Calculated properties

r2SCAN+rVV10 predicts that C38H24Co2N6O10 (P-1) has a valence-band effective DOS at room temperature of 1.2e+21 per cm³, a VB1–VB2 splitting in the spin channel of the VBM of 0.02 eV and an absolute energy difference between the majority- and minority-spin VBMs of 0.15 eV.
r2SCAN+U predicts that SrMg30CoO32 (P4/mmm) has a valence-band effective DOS at room temperature of 1.9e+20 per cm³, a VB1–VB2 splitting in the spin channel of the VBM of 0.82 eV and an absolute energy difference between the majority- and minority-spin VBMs of 0.33 eV.
r2SCAN+U gives Gd7Ti8O26 (P1) a valence-band effective DOS at room temperature of 6.4e+20 per cm³, a VB1–VB2 splitting in the spin channel of the VBM of 2.05 eV and an absolute energy difference between the majority- and minority-spin VBMs of 2.19 eV.
r2SCAN+U predicts that α-Mn2V2O7 has a valence-band effective DOS at room temperature of 1.9e+20 per cm³, a VB1–VB2 splitting in the spin channel of the VBM of 0.02 eV and an absolute energy difference between the majority- and minority-spin VBMs of 2.02 eV.
r2SCAN+U+rVV10 gives CsCrGe2Br8 (P-3) a valence-band effective DOS at room temperature of 1.4e+20 per cm³, a VB1–VB2 splitting in the spin channel of the VBM of 0.24 eV and an absolute energy difference between the majority- and minority-spin VBMs of 0.11 eV.
r2SCAN meta-GGA gives LuCmV2O8 (I-4m2) a valence-band effective DOS at room temperature of 9.5e+20 per cm³, a VB1–VB2 splitting in the spin channel of the VBM of 0.00 eV and an absolute energy difference between the majority- and minority-spin VBMs of 0.97 eV.
r2SCAN+U predicts that Mg2MnPuO6 (R3) has a valence-band effective DOS at room temperature of 4.2e+20 per cm³, a VB1–VB2 splitting in the spin channel of the VBM of 0.14 eV and an absolute energy difference between the majority- and minority-spin VBMs of 1.58 eV.
r2SCAN+U gives Na2Mn3O7 (P-1) a valence-band effective DOS at room temperature of 9.2e+20 per cm³, a VB1–VB2 splitting in the spin channel of the VBM of 0.01 eV and an absolute energy difference between the majority- and minority-spin VBMs of 0.57 eV.
r2SCAN+U predicts that TlHg2MoF6 (Immm) has a valence-band effective DOS at room temperature of 1.1e+20 per cm³, a VB1–VB2 splitting in the spin channel of the VBM of 0.34 eV and an absolute energy difference between the majority- and minority-spin VBMs of 0.10 eV.
r2SCAN+U predicts that Mn9(PO4)8 (P-1) has a valence-band effective DOS at room temperature of 6.8e+20 per cm³, a VB1–VB2 splitting in the spin channel of the VBM of 1.07 eV and an absolute energy difference between the majority- and minority-spin VBMs of 0.50 eV.
r2SCAN+U gives V4OF11 (P1) a valence-band effective DOS at room temperature of 3.8e+20 per cm³, a VB1–VB2 splitting in the spin channel of the VBM of 0.04 eV and an absolute energy difference between the majority- and minority-spin VBMs of 2.94 eV.
r2SCAN+U+rVV10 predicts that KCdMnCl6 (C2/c) has a valence-band effective DOS at room temperature of 2.6e+20 per cm³, a VB1–VB2 splitting in the spin channel of the VBM of 0.00 eV and an absolute energy difference between the majority- and minority-spin VBMs of 0.49 eV.